{"formula": "Li₇NbO₆", "sg": "R3", "xc": "DFT (PBE)", "mh* (harmonic average over directions) [m_0]": 1.237}
{"formula": "Mn2Al3Si2", "sg": "Pnma", "xc": "DFT (PBE)", "a-axis length [Å]": 7.640, "unit-cell parameter b [Å]": 4.145, "unit cell dimension c [Å]": 11.91}
{"formula": "Ba₂SnPbO₆", "sg": "Fm3̄m", "case": "+1% biaxial strain parallel to (001)", "xc": "DFT (PBE)", "crystal density [g/cm3]": 7.355, "⟨dNN⟩ [Å]": 2.283, "minimum first-shell distance around Ba [Å]": 3.022, "maximum first-shell Ba–neighbour separation r_max [Å]": 3.045, "(001) out-of-plane strain [%]": -0.531}
{"formula": "β-silicon carbide", "case": "+3% biaxial strain parallel to (001)", "xc": "DFT (PBEsol)", "E(ε) − E(0) [meV atom⁻¹]": 23.14, "average in-plane stress (tensile positive) [GPa]": 11.69}
{"formula": "LiCH₃Se₃", "sg": "Pna2₁", "xc": "HSE06@PBE", "theoretical energy band gap [eV]": 2.98}
{"formula": "MnCoNi₄Al₄", "sg": "P4mm", "xc": "LAK", "electronic density of states near the Fermi level (within about 0.2 eV) [states/eV per atom]": 0.421, "spin polarization ratio near the Fermi energy [%]": -4.39, "largest local spin magnetic moment μ_spin [Bohr magnetons]": 3.586}
{"formula": "ZrTiNbN₃", "sg": "Imm2", "xc": "r2SCAN meta-GGA", "electronic density of states near the Fermi level (within about 0.2 eV) [states/eV per atom]": 0.388}
{"formula": "TeMoO₆", "case": "ultrathin sheet", "xc": "DFT (PBEsol)", "electronic density of states near the Fermi level (within about 0.2 eV) [states/eV per atom]": 0.206}
{"formula": "LaCuSi", "sg": "P63/mmc", "xc": "rSCAN", "remark": "doubtful", "electronic density of states near the Fermi level (within about 0.2 eV) [states/eV per atom]": 0.317}
{"formula": "LuAgSeTe", "sg": "R3m", "xc": "PBE+D3(BJ)", "average volume per atom [Å³/atom]": 24.8}
{"formula": "tantalum pentoxide (Ta₂O₅)", "sg": "Pmmn", "case": "+3% strain applied along the [001] axis", "xc": "DFT (PBE)", "mh* (harmonic average over directions) [m_0]": 2.215}
{"formula": "CuAu-I ordered InGaAs2", "sg": "P-4m2", "xc": "SevenNet-l3i5 (machine-learned potential)", "remark": "without LO-TO splitting", "maximum zone-center phonon frequency (no LO-TO splitting) [cm^-1]": 218}
{"formula": "PdTaNbS6", "case": "sheet, +6% uniaxial strain along a shortest lattice vector", "xc": "DFT (PBEsol)", "remark": "doubtful", "workfunction [eV]": 5.86}
{"formula": "C11b Cr2Al", "sg": "I4/mmm", "case": "+2% uniaxial strain along [110]", "xc": "SCAN", "theoretical energy band gap [eV]": 0.00}
{"formula": "MgZn₂O₃", "sg": "Cmc2₁", "case": "+1.6% strain applied along the [010] axis", "xc": "DFT (PBE)", "maximum first-shell Mg–neighbour separation r_max [Å]": 1.998, "mean strain normal to the load axis [%]": -0.549}
{"formula": "Ba₃ZrTi₂O₉", "sg": "Amm2", "xc": "PBE+U", "remark": "doubtful", "mh* (harmonic average over directions) [m_0]": 1.387}
{"formula": "Al₂ZrO₅", "sg": "Cmcm", "case": "+3% biaxial strain parallel to (001)", "xc": "PET-OMat-S (machine-learned potential)", "E(ε) − E(0) [meV atom⁻¹]": 17.33, "average in-plane stress (tensile positive) [GPa]": 7.942}
{"formula": "NbMo₃Te₈", "sg": "P6̄m2", "xc": "vdW-DF-cx", "remark": "doubtful", "electronic density of states near the Fermi level (within about 0.4 eV) [states/eV per atom]": 0.280}
{"formula": "Cs₂PdC₂", "sg": "P3̄m1", "xc": "DFT-LDA", "electron effective mass m* [m_0]": 0.42}
{"formula": "K3Sb", "sg": "P63/mmc", "case": "at 1 GPa", "xc": "vdW-DF2", "electron effective mass m* [m_0]": 0.10}
{"formula": "SnSSe", "case": "ultrathin sheet", "xc": "DFT (PBE)", "remark": "doubtful", "conduction band minimum below the vacuum level [eV]": 5.35}
{"formula": "β-germanium nitride", "sg": "P6₃/m", "case": "ε = +3.6% along [11̄00], all other strain components zero", "xc": "MACE-MPA-0+D3(BJ) (machine-learned potential)", "E(ε) − E(0) [meV atom⁻¹]": 13.19, "uniaxial stress (tension positive) [GPa]": 9.319}
{"formula": "ordered Hf₁.₅Zr₁.₅C₂", "sg": "P3m1", "case": "in the unit cell of Hf₃Ti₃C₄", "xc": "r2SCAN meta-GGA", "⟨dNN⟩ [Å]": 2.209, "Zr-site bond length averaged over the 3 nearest neighbours [Å]": 2.199}
{"formula": "MnFe₂Pt", "sg": "Pmm2", "xc": "DFT (PBE)", "average volume per atom [Å³/atom]": 13.4}